## Mg2Sn2GeO8 (space group C2/m)
HSE06 results
separation of the closest pair of atoms: 1.865 Å

## Ba3Pd2Ga2 (space group Immm), (100) face, 8.7 Å thick film
r2SCAN+SOC results
density of states N(E) averaged over approximately EF ± 0.2 eV: 0.738 states/eV per atom

## Hf3C2 (space group R-3m)
r2SCAN results
formation enthalpy: -0.9 eV per atom

## MgInVCl6 (space group P312), (11-20) face, 12.6 Å thick film
PET-OMat-S (machine-learned potential) results
specific surface energy: 0.1 J/m2

## ordered Ga0.375Al0.625P0.5As0.5 (space group R3m), neutral As-on-Ga antisite defect (AsGa) (next to 1 As and 3 P), pure-element reservoirs, 48-atom supercell
r2SCAN results
defect formation enthalpy ΔHf: 2.6 eV

## AsO2, P dopant on an O site (PO) (site 1 of 3) in a sheet, 1/16 substitution
LDA results
total spin moment ms of the cell: 1 μB
largest local magnetic moment (spin contribution): 0.309 μB

## Hf2TiNbN4 (space group I-4m2), (100) surface, 4.4 Å film
PBEsol results
density of states N(E) averaged over approximately EF ± 0.2 eV: 0.522 states/eV per atom

## FeCoNiAl (space group F-43m), neutral Co vacancy (VCo), pure-element reservoirs, 32-atom supercell
PBEsol results
defect formation enthalpy ΔHf: 1.0 eV

## YMnC2 (space group P63/mmc)
PBEsol results
density of states N(E) averaged over approximately EF ± 0.2 eV: 0.529 states/eV per atom
spin polarization near the Fermi level: 8.67 %
Hill shear modulus: 117.2 GPa
VRH Young's modulus: 283.7 GPa
elastic stiffness c11: 270.6 GPa
elastic stiffness c12: 67.49 GPa

## La2Ru2Ga (space group C2/c)
TM results
formation enthalpy: -0.3 eV per atom

## wurtzite-stannite Cu2HgSiS4, Ti dopant on a Hg site (TiHg), 1/4 substitution
DD-PBE0 results
remark: doubtful
calculated largest Eg near the Fermi energy: 0.663 eV

## MnPbTeO6 (space group P312), (11-20) face, 10.2 Å thick film
HISS results
remark: not the ground state
ionization potential (IP): 8.1 eV

## Nb5WC3N3 (space group P3m1)
optB88-vdW results
density of states N(E) averaged over approximately EF ± 0.4 eV: 0.384 states/eV per atom

## Y2IrSi (space group C2), Pt substituting for Ir, 1 in 7
r2SCAN+SOC results
density of states N(E) averaged over approximately EF ± 0.4 eV: 0.689 states/eV per atom

## KLaGeS4 (space group P21), neutral La vacancy (VLa), 28-atom supercell
PBEsol results
calculated largest Eg near the Fermi energy: 2.049 eV
calculated energy separation between the highest filled and lowest empty states: 0.000 eV
observed: undoped KLaGeS4 (monoclinic, P21): band gap = 3.4 eV

## MgLu2TiO6 (space group R-3), (11-20) face, 10.9 Å thick film
HISS results
ionization potential (IP): 7.7 eV

## Mg4La2PtPd (space group Amm2), (010) face, 4.3 Å thick film
PBEsol results
remark: doubtful
density of states N(E) averaged over approximately EF ± 0.2 eV: 0.658 states/eV per atom

## MnAl2O4 spinel (space group Fd-3m)
r2SCAN results
remark: not the ground state
total magnetic moment per atom: 0.7 μB/atom

## Hg2WO4 (space group C2/c), neutral Hg vacancy (VHg), 28-atom supercell
DD-RSH-CAM results
calculated largest Eg near the Fermi energy: 2.627 eV
calculated energy separation between the highest filled and lowest empty states: 2.627 eV

## B1 AlN, Mo dopant on an Al site (MoAl), 1/27 substitution
r2SCAN results
total spin moment ms of the cell: 3 μB
largest local magnetic moment (spin contribution): 1.758 μB

## TlHfS2Cl (space group P21/m), (010) face, 12.8 Å thick film
r2SCAN results
specific surface energy: 0.4 J/m2

## ordered Hg0.25Zn0.75Se0.25Te0.75 (space group Amm2), In dopant on a Zn site (InZn) (next to 1 Se and 3 Te), 1/12 substitution
SG4 results
remark: doubtful: it includes the strain energy of another functional's geometry
substitution energy: 0.8 eV

## Sr2AuGe3 (space group Fmmm), Pb dopant on a Ge site (PbGe) (site 2 of 2), 1/12 substitution
r2SCAN results
a-axis lattice constant: 8.749 Å
b lattice parameter: 9.320 Å
lattice constant c: 15.14 Å
average of the 3 shortest interatomic distances from the doping site: 2.693 Å
change in average atomic volume: 2.730 %

## Nb5Mo (space group P4/mmm), (110) face, 6.9 Å thick film
PBEsol results
density of states N(E) averaged over approximately EF ± 0.2 eV: 1.082 states/eV per atom

## Hf5Nb3In4 (space group Cm)
r2SCAN results
formation enthalpy: -0.1 eV per atom

## CsHg2GaSe4 (space group I222), (001) face, 13.7 Å thick film
r2SCAN+SOC results
calculated electronic band gap: 1.9 eV

## Nb4AuSiC2 (space group P-6m2), neutral Si vacancy (VSi), pure-element reservoirs, 32-atom supercell
PBEsol results
defect formation enthalpy ΔHf: 1.8 eV

## Zr6MoRh (space group I4/mmm)
r2SCAN+D3(BJ)-ATM results
density of states N(E) averaged over approximately EF ± 0.2 eV: 0.995 states/eV per atom

## 3R-MoS2 (space group R3m), As substituting for Mo, 1 in 16
HSE06+D3(BJ) results
remark: doubtful: it includes the strain energy of another functional's geometry
substitution energy: 6.1 eV

## Pb7Se4Te3 (space group Immm), neutral Pb-on-Se antisite (site 2 of 2), 28-atom cell, from the pure elements
r2SCAN+rVV10+SOC results
remark: doubtful: it includes the strain energy of another functional's geometry
defect formation enthalpy ΔHf: 2.2 eV

## MgCuSiO4 (space group Imma)
SOGGA results
remark: doubtful: it includes the strain energy of another functional's geometry
formation enthalpy: -2.0 eV per atom

## BeSe (space group P4/nmm), neutral interstitial H atom (H_i), 64-atom supercell
r2SCAN+D3(BJ) results
remark: doubtful
largest local magnetic moment (spin contribution): 0.650 μB